a freestanding (1̄11)-oriented monoclinic HfO₂ (P21/c) thin film with a thickness of 6 cation layers (bare, doped with 1 Ti for Hf per 44 Å² cell, dopants in the outermost cation layer) was studied in LDA on r²SCAN+rVV10 geometries (remark: not checked against measurements), where its solution energy (taking up rutile TiO2 and giving off monoclinic HfO2) equals 0.097 eV per Ti and its change on doping in the vacuum-level step (face near the dopants minus far face) equals 0.14 eV.
Within r²SCAN on r²SCAN+rVV10 geometries, a freestanding (001)-oriented ZrO₂ thin film 6 cation layers thick, cut from the ferroelectric orthorhombic Pca2_1 phase (polar axis c, 1×2 cell, with 2 × (OH⁻ added on the positive face and H⁺ added on the negative face), doped with 1 Ti for Zr per 53 Å² cell, dopants in the middle layers) (remark: not checked against measurements) is found to have a solution energy (taking up rutile TiO2 and giving off monoclinic ZrO2) of 0.275 eV per Ti.
a freestanding (1̄11)-oriented monoclinic Hf₀.₅Zr₀.₅O₂ (P21/c) thin film with a thickness of 6 cation layers (Hf and Zr in alternate planes, bare, doped with 1 Ti for Hf per 44 Å² cell, dopants in the outermost cation layer) was studied in LDA on r²SCAN+rVV10 geometries (remark: not checked against measurements), where its solution energy (taking up rutile TiO2 and giving off monoclinic HfO2) equals 0.112 eV per Ti and its change on doping in the vacuum-level step (face near the dopants minus far face) equals 0.17 eV.